KZn2(BO3)Br2 (R32) by DFT (r2SCAN) -> K/μ 2.57, longitudinal acoustic velocity 4.07 km/s, v_t 2.06 km/s, Debye-averaged speed of sound 2.31 km/s, θ_D 244 K, κ_ph,min 0.57 W/m-K
NaMoP2O7 (P21/c) by r2SCAN+U -> K/μ 1.67, longitudinal acoustic velocity 5.90 km/s, v_t 3.41 km/s, Debye-averaged speed of sound 3.78 km/s, θ_D 485 K, κ_ph,min 1.3 W/m-K
Sb (elemental antimony) (Imm2) by r2SCAN+rVV10 (remark: metallic, and in good metals electrons carry most of the heat) -> K/μ 2.05, longitudinal acoustic velocity 2.59 km/s, v_t 1.41 km/s, Debye-averaged speed of sound 1.57 km/s, θ_D 144 K, κ_ph,min 0.29 W/m-K [expt.: Sb (R-3m): longitudinal speed of sound = 3.14 km/s (298 K), transverse speed of sound = 1800 m/s (295 K), Debye temperature = 207 K (0 K, calorimetric, low-temperature limit)]
Mg5Ge3 (I4/mcm) by DFT (r2SCAN) (remark: metallic, and in good metals electrons carry most of the heat) -> K/μ 2.48, longitudinal acoustic velocity 4.88 km/s, v_t 2.50 km/s, Debye-averaged speed of sound 2.80 km/s, θ_D 308 K, κ_ph,min 0.75 W/m-K
SrRh4As3 (P4/mmm) by DFT (r2SCAN) (remark: metallic, and in good metals electrons carry most of the heat) -> K/μ 2.18, longitudinal acoustic velocity 4.58 km/s, v_t 2.44 km/s, Debye-averaged speed of sound 2.73 km/s, θ_D 309 K, κ_ph,min 0.76 W/m-K
CrF2 (chromium difluoride) (P21/c) by r2SCAN+U -> K/μ 3.08, longitudinal acoustic velocity 4.97 km/s, v_t 2.37 km/s, Debye-averaged speed of sound 2.66 km/s, θ_D 337 K, κ_ph,min 0.97 W/m-K
La3Y2Ga3O12 (Ia-3d) by DFT (r2SCAN) -> K/μ 2.22, longitudinal acoustic velocity 6.21 km/s, v_t 3.29 km/s, Debye-averaged speed of sound 3.68 km/s, θ_D 453 K, κ_ph,min 1.2 W/m-K
Ba2MnZrS5 (Cmc21) by r2SCAN+rVV10 -> K/μ 1.91, longitudinal acoustic velocity 4.44 km/s, v_t 2.47 km/s, Debye-averaged speed of sound 2.75 km/s, θ_D 280 K, κ_ph,min 0.61 W/m-K